Calculated properties

the reaction SiCl2I2* → SiCl2I* + I* on Si-terminated C54-TiSi2(111) by harmonic transition-state theory on RPBE//rev-vdW-DF2 → log10 of the reverse reaction rate per site in s⁻¹ at unit coverages and 300 °C 1.7, log10 of the reactive sticking probability at 300 °C -10.7
decomposition of surface-bound MoO2I2 to surface-bound MoOI2 and oxygen adatom on Mo(321) by harmonic transition-state theory on RPBE//rev-vdW-DF2 (remark: a bond is so stretched that an adsorbate may be little more than its pieces; it probably has a faster way to split; further bonds break past the saddle) → log10 of the reverse reaction rate per site in s⁻¹ at unit coverages and 300 °C 4.1
decomposition of surface-bound CNH2 to surface NH2 and a C adatom on Si-terminated tetragonal MoSi2(112) by harmonic transition-state theory on RPBE//rev-vdW-DF2 (remark: the surface itself rearranges) → log10 of the reverse reaction rate per site in s⁻¹ at unit coverages and 300 °C -0.9
reaction Ru(acac)2(CO)2* → Ru(acac)2(CO)* + CO* on Ru(0001), acac: acetylacetonate by harmonic transition-state theory on RPBE//rev-vdW-DF2 → log10 of the reverse reaction rate per site in s⁻¹ at unit coverages and 300 °C 4.6, log10 of the reactive sticking probability at 300 °C -13.2